DFT results

HSE run on InGeF₇ (P2₁) finished: calculated lowest direct bandgap = 5.75 eV, calculated band gap including spin-orbit coupling = 5.75 eV
r²SCAN+rVV10 run on KUTaS6 (P312) finished: bulk/shear modulus ratio = 2.51, longitudinal sound velocity = 2.97 km s⁻¹, speed of sound (transverse waves) = 1.51 km s⁻¹, Debye sound velocity v_D = 1.70 km s⁻¹, Debye temperature (Θ_D) = 168 K, minimum lattice thermal conductivity = 0.37 W/m·K
r²SCAN run on Mg₂InGe (P2₁/m) finished: (ρλ)_max (worst transport axis) = 21.7 ×10⁻¹⁶ Ω m²
r²SCAN+U+rVV10 run on CoSeO₃·H₂O (P2₁/c) finished: m*_DOS,h = 7.1 m_e, effective density of states in the valence band at 300 K = 4.8e+20 cm⁻³, E(VB) − E(VB−1) in the spin channel of the valence-band maximum = 0.00 eV